First-principles data

Task: estimate the DFT (r2SCAN) result for cubic GaPtLi₂ (space group F-43m).
Answer: flat-surface solar absorptance 21 %, −ε′/ε″ (633 nm) 2.72, reflectivity at 633 nm 85 %, luminous transmittance in daylight (10 nm film) 45 %, ΔR between polarizations at 633 nm 0 points and ⟨ε2^inter⟩ (λ = 800–2500 nm) 24.1

Q: What does DFT (r2SCAN) give for rhombohedral In₆Ba (space group R-3m)?
A: The flat-surface solar absorptance is 33 %, the −ε′/ε″ (633 nm) is 0.20, the reflectivity at 633 nm is 69 %, the luminous transmittance in daylight (10 nm film) is 14 % and the ΔR between polarizations at 633 nm is 3 points.